{"compound": "LuYO₄", "system": "(010) thin film, with a thickness of about 7 Å, orientation given in the ordered crystal's own axes", "method": "LDA", "EA [eV]": 1.91}
{"compound": "PbS₂", "system": "(010) thin film, thickness t ≈ 10 Å", "method": "LDA", "EA [eV]": 3.87}
{"compound": "Sr₂YSbO₆", "space_group": "R-3, rhombohedral", "system": "(11-20) slab, film thickness 8.8 Å", "method": "r2SCAN+D3(BJ)-ATM", "EA [eV]": 3.03}
{"compound": "Sr₂ZnNAs", "space_group": "P2₁/m, monoclinic", "system": "(100) slab, film thickness 19.5 Å", "method": "r2SCAN", "EA [eV]": 1.38}
{"compound": "GaTeSiAs", "space_group": "P3m1", "system": "sheet, 2 layers", "method": "GAM", "remark": "doubtful", "EA [eV]": 4.35}
{"compound": "SrGaSb", "space_group": "Pnma", "system": "(010) surface, 9.7 Å film", "method": "PBEsol", "EA [eV]": 3.63}
{"compound": "PbSn₂Se₂Te", "space_group": "P3m1, trigonal", "system": "(11-20) slab, film thickness 6.5 Å", "method": "r2SCAN", "EA [eV]": 3.95}
{"compound": "In4GaAs3Sb2", "space_group": "R3m", "system": "(11-20) surface, 8.7 Å film", "method": "HSE12+SOC", "EA [eV]": 3.72}
{"compound": "La₃Ti₂N₆", "system": "(101) thin film, ~8 Å thick, indexed on the ordered crystal's axes, outermost Ti replaced by V", "method": "HSE06", "EA [eV]": 3.03}
{"compound": "Li₂BaCaP₂", "space_group": "P-3m1, trigonal", "system": "(11-20) slab, film thickness 6.6 Å", "method": "PBEsol", "EA [eV]": 2.57}
{"compound": "CsVSe2", "space_group": "C2/c", "system": "(001) surface, 10.6 Å film", "method": "PBEsol", "EA [eV]": 3.66}
{"compound": "Ba₃Cu₂O₅", "space_group": "Immm, orthorhombic", "system": "(010) slab, film thickness 6.1 Å", "method": "HSE12s+SOC", "remark": "doubtful: this k-mesh is coarse for a metal", "EA [eV]": 2.80}
{"compound": "HfZr₂S₃Se₃", "space_group": "R3, rhombohedral", "system": "isolated sheet, 3L", "method": "r2SCAN+rVV10", "remark": "doubtful", "EA [eV]": 5.29}
{"compound": "InPbClI₂", "space_group": "Cmcm, orthorhombic", "system": "isolated sheet, 2L", "method": "r2SCAN+rVV10", "EA [eV]": 3.15}
{"compound": "NiAs-type BaO", "space_group": "P6₃/mmc, hexagonal", "system": "(11-20) slab, film thickness 3.7 Å", "lab value": "BaO (Fm-3m): electron affinity 1.3 eV", "method": "HSEsol", "EA [eV]": 0.62}
{"compound": "Mg₃SSe₂", "space_group": "Immm, orthorhombic", "system": "(100) slab, film thickness 5.7 Å", "method": "PBEsol", "EA [eV]": 4.29}
{"compound": "SrSn₂As₂", "space_group": "R-3m, rhombohedral", "system": "(11-20) slab, film thickness 6.3 Å", "method": "PBEsol", "EA [eV]": 3.17}
{"compound": "Mn₂TiSe₄", "space_group": "Cm, monoclinic", "system": "(010) slab, film thickness 7.0 Å", "method": "HISS", "EA [eV]": 4.34}
{"compound": "ScInZnSe3", "space_group": "P21/m", "system": "(010) surface, 7.7 Å film", "method": "WC", "EA [eV]": 3.56}
{"compound": "Cd₃SSe₂", "space_group": "P6₃mc, hexagonal", "system": "(10-10) slab, film thickness 3.7 Å", "method": "r2SCAN", "EA [eV]": 3.65}
{"compound": "Y₂CS", "space_group": "P6₃/mmc, hexagonal", "system": "(11-20) slab, film thickness 7.3 Å", "method": "LDA", "EA [eV]": 2.73}
{"compound": "BaMgBiH", "space_group": "P4/nmm", "system": "(100) surface, 7.1 Å film", "method": "PBEsol", "EA [eV]": 2.87}
{"compound": "WMoS₂Te₂", "space_group": "Pm, monoclinic", "system": "isolated sheet, 2L", "method": "rVV10", "remark": "doubtful", "EA [eV]": 5.24}
{"compound": "MoGaO₄", "space_group": "I4₁md, tetragonal", "system": "(110) slab, film thickness 4.6 Å", "method": "r2SCAN", "EA [eV]": 4.97}
{"compound": "Ga₂AlP₃", "space_group": "C2, monoclinic", "system": "(100) slab, film thickness 17.3 Å", "method": "LDA", "EA [eV]": 4.53}
{"compound": "Pt₃TeS₂Se₃", "space_group": "Cm, monoclinic", "system": "isolated sheet, 3L", "method": "LDA", "remark": "doubtful", "EA [eV]": 4.62}
{"compound": "SrAlSiH", "system": "(11-20) film, about 8 Å thick, with F for the outermost H", "method": "rev-vdW-DF2", "EA [eV]": 3.47}
{"compound": "SbSeCl", "space_group": "C2/m, monoclinic", "system": "isolated sheet, 4L", "method": "HSE06+D3", "EA [eV]": 4.68}
{"compound": "SrAu₂SiSe₄", "space_group": "I222, orthorhombic", "system": "(100) slab, film thickness 16.4 Å", "method": "HSE06", "EA [eV]": 3.51}
{"compound": "CsTlTe", "space_group": "P3m1, trigonal", "system": "(11-20) slab, film thickness 12.4 Å", "method": "HISS+SOC", "EA [eV]": 2.46}
{"compound": "KHgSe", "system": "(001) thin film, ~7 Å thick, indexed on the ordered crystal's axes, outermost K replaced by Tl", "method": "PBEsol", "EA [eV]": 3.88}
{"compound": "CrGe₂F₆", "space_group": "P-1, triclinic", "system": "isolated sheet, 1-layer slab", "method": "HSE06", "EA [eV]": 1.46}